First-principles data

Formula & Symmetry & System & Theory & Remark & Result \\
\hline
Bi-IV & - & -0.75% (010) biaxial strain & DFT (PBEsol) & - & maximum first-shell bond length around bismuth 3.675 Å; strain perpendicular to the (010) plane 0.820 % \\
CsCdAlP2 & C2/m & - & DFT (r2SCAN) & doubtful & hole eff. mass (directional harmonic avg.) 0.736 m_e \\